MgZrPtGa in F-43m / r2SCAN / volume 18 Å³ per atom
CaRuRhGe2 in I-4m2, no. 119 / r2SCAN / volume 18 Å³ per atom
Pd4Au2Bi3 in C2/m, no. 12 / r2SCAN / volume 20 Å³ per atom
Ti2W3As4 in Cm / r2SCAN / volume 17 Å³ per atom
Y6MgSn2S14 in P3, no. 143 / r2SCAN / volume 22 Å³ per atom
RbBa2Nb3O10 in P4/mmm, no. 123 / r2SCAN / volume 15 Å³ per atom
BiInSn2Br8 in P-1, no. 2 / r²SCAN+rVV10 / volume 36 Å³ per atom
Pd6CuIn5 in Immm / r2SCAN / volume 17 Å³ per atom